First-principles data

Formula & Space group & Functional & Result \\
\hline
Eu2Ni4GeSi3 & P4mm & DFT (r2SCAN) & germanium 4s occupation number per atom 1.3; barycentre of the filled part of the Ge 4s band referenced to the Fermi energy -9.12 eV; germanium 4p occupation number per atom 2.9; barycentre of the filled part of the Ge 4p band referenced to the Fermi energy -3.24 eV; silicon 3p occupation number per atom 2.9; barycentre of the filled part of the Si 3p band referenced to the Fermi energy -3.33 eV \\
TlZn2F5 & Cmcm & hybrid DFT (HSE06) & computed band-gap energy 4.54 eV \\
IrLu6O12 & No. 148 & DFT (r2SCAN) & average Bader volume of Lu 11.8 Å3; average Bader volume of Ir 10.9 Å3; average Bader volume of O 13.3 Å3 \\
Ga2Mg2Ba & No. 139 & DFT (r2SCAN) & imaginary part of the dielectric constant due to interband transitions at 3 eV 8.9; imaginary part of the dielectric constant due to interband transitions at 5 eV 4.3 \\
SnSb6Te10 & No. 166 & r²SCAN+rVV10 & modulus of rigidity (G) 21.3 GPa; elastic modulus 52.5 GPa; Poisson's ratio 0.23; density ρ 6.36 g/cm3; bulk modulus −V(∂P/∂V) 30.6 GPa; universal anisotropy index A^U 1.7 \\
SiCl4 & P21/c & r²SCAN+rVV10 & enthalpy of formation -1.50 eV atom⁻¹ \\
GaRh3Hf2 & No. 164 & DFT (r2SCAN) & imaginary part of the dielectric constant due to interband transitions at 0.5 eV 57; imaginary part of the dielectric constant due to interband transitions at 0.75 eV 31; imaginary part of the dielectric constant due to interband transitions at 1 eV 21; imaginary part of the dielectric constant due to interband transitions at 1.25 eV 13; imaginary part of the dielectric constant due to interband transitions at 1.5 eV 12; imaginary part of the dielectric constant due to interband transitions at 2 eV 9.9 \\
KAg2 & P63/mmc & DFT (r2SCAN) & average volume per atom 24.1 Å³/atom \\
Zn2NaCs3F9 & No. 164 & DFT (r2SCAN) & computed Eg (insulating spin channel) 6.41 eV \\
TiAgB & R3m & DFT (r2SCAN) & wavelength of the dip in reflectivity 450 nm; reflectivity at the dip wavelength 35 % \\
AgPd2Te2 & C2/m & DFT (r2SCAN) & wavelength of the dip in reflectivity 490 nm; reflectivity at the dip wavelength 30 % \\
La2MgGa & P4/mmm & DFT (r2SCAN) & NN La–Ga separation 3.34 angstrom; NN La–Mg separation 3.34 angstrom \\
CmSI & No. 166 & r²SCAN+rVV10 & average volume per atom 32.5 Å³/atom \\
Na6MoAs4 & P63mc & r²SCAN+rVV10 & energy spacing of the two uppermost valence bands 0.00 eV \\
CoCaBN & No. 129 & DFT (r2SCAN) & unscreened free-electron (Drude) plasma energy 2.47 eV; minimum unscreened ħω_p over polarizations 0.35 eV; first (lowest) plasmon energy 13.52 eV; total solar absorptance of an opaque surface 56 %; visible light transmittance of a 10 nm film 43 %; width of the hyperbolic region 0.39 eV \\
K2IrCl5·H2O & No. 62 & DFT (r2SCAN) & computed minimum vertical band gap in the presence of SOC 2.01 eV \\